First-principles data

According to HISS, a native carbon interstitial in 3C-SiC (space group F-43m) (net spin 0 μB at charge +2 and 1 μB at charge +1) (remark: such values missed their lab check) has a relaxation energy (charge +2, from the geometry of charge +1) of 0.61 eV, a Huang Rhys factor (charge +2, from the geometry of charge +1) of 9.3, an effective phonon energy (charge +2, along the +2/+1 configuration coordinate) of 62 meV, a relaxation energy (charge +1, from the geometry of charge +2) of 0.61 eV, a Huang Rhys factor (charge +1, from the geometry of charge +2) of 8.9 and an effective phonon energy (charge +1, along the +2/+1 configuration coordinate) of 64 meV.
At the DD-r2SCAN level, the vacancy-silicon pair (V_O–Si_Hf) in HfZrO₄ (space group Pc) (on the O site with 2 Hf + 1 Zr neighbours at a mean 2.11 Å, net spin 0 μB at charge 0 and 1 μB at charge -1, in a metastable form at charge -1) (remark: it has rearranged away from the named sites; such values missed their lab check) shows a relaxation energy (charge 0, from the geometry of charge -1) of 0.94 eV, a Huang Rhys factor (charge 0, from the geometry of charge -1) of 21, an effective phonon energy (charge 0, along the 0/-1 configuration coordinate) of 37 meV, a relaxation energy (charge -1, from the geometry of charge 0) of 0.84 eV, a Huang Rhys factor (charge -1, from the geometry of charge 0) of 19 and an effective phonon energy (charge -1, along the 0/-1 configuration coordinate) of 37 meV.
At the DFT (r2SCAN) level, the nitrogen-iron pair (Nᵢ–Fe_Ga) in hexagonal GaN (net spin 4 μB at charge +2 and 3 μB at charge +1) (remark: the spin is unsure; may be a broken-symmetry spin state; one charge would lose its carrier to a band; from an extrapolated curve; such values missed their lab check) shows a relaxation energy (charge +2, from the geometry of charge +1) of 0.61 eV and a Huang Rhys factor (charge +2, from the geometry of charge +1) of 19.
At the hybrid DFT (HSE06) level, a magnesium vacancy in periclase (MgO) (net spin 2 μB at charge 0 and 1 μB at charge -1) (remark: from an extrapolated curve; such values missed their lab check) shows a relaxation energy (charge 0, from the geometry of charge -1) of 1.10 eV and a Huang Rhys factor (charge 0, from the geometry of charge -1) of 18.
According to HISS, gold replacing aluminum in alpha-Al₂O₃ (net spin 1 μB at charge -1 and 0 μB at charge -2) (remark: such values missed their lab check) has a relaxation energy (charge -1, from the geometry of charge -2) of 1.59 eV, a Huang Rhys factor (charge -1, from the geometry of charge -2) of 67, an effective phonon energy (charge -1, along the -1/-2 configuration coordinate) of 19 meV, a relaxation energy (charge -2, from the geometry of charge -1) of 1.91 eV, a Huang Rhys factor (charge -2, from the geometry of charge -1) of 88 and an effective phonon energy (charge -2, along the -1/-2 configuration coordinate) of 18 meV.
At the DD-r2SCAN level, N on O's site next to a vacancy of Ga in beta-Ga2O3 (space group C2/m) (on the Ga site with 4 O neighbours at a mean 1.84 Å and the O site with 3 Ga neighbours at a mean 1.87 Å, net spin 1 μB at charge -1 and 0 μB at charge -2, in a metastable form at charge -1) (remark: one charge is never the lowest (negative U); such values missed their lab check) shows a relaxation energy (charge -1, from the geometry of charge -2) of 1.66 eV, a Huang Rhys factor (charge -1, from the geometry of charge -2) of 48, an effective phonon energy (charge -1, along the -1/-2 configuration coordinate) of 31 meV, a relaxation energy (charge -2, from the geometry of charge -1) of 1.87 eV, a Huang Rhys factor (charge -2, from the geometry of charge -1) of 47 and an effective phonon energy (charge -2, along the -1/-2 configuration coordinate) of 36 meV.
According to HISS, Al on Si's site next to a vacancy of N in β-Si3N4 (space group P63/m) (on the N site with 3 Si neighbours at a mean 1.73 Å, net spin 0 μB at charge +2 and 1 μB at charge +1) (remark: one charge is never the lowest (negative U); such values missed their lab check) has a relaxation energy (charge +2, from the geometry of charge +1) of 1.95 eV, a Huang Rhys factor (charge +2, from the geometry of charge +1) of 60, an effective phonon energy (charge +2, along the +2/+1 configuration coordinate) of 30 meV, a relaxation energy (charge +1, from the geometry of charge +2) of 2.19 eV, a Huang Rhys factor (charge +1, from the geometry of charge +2) of 53 and an effective phonon energy (charge +1, along the +2/+1 configuration coordinate) of 39 meV.
At the hybrid DFT (HSE06) level, the hydrogen-sulfur pair (Hᵢ–S_O) in baddeleyite-type HfO₂ (on the O site with 3 Hf neighbours at a mean 2.08 Å, net spin 0 μB at charge +1 and 1 μB at charge 0) (remark: one charge is never the lowest (negative U); from an extrapolated curve; such values missed their lab check) shows a relaxation energy (charge 0, from the geometry of charge +1) of 0.75 eV and a Huang Rhys factor (charge 0, from the geometry of charge +1) of 20.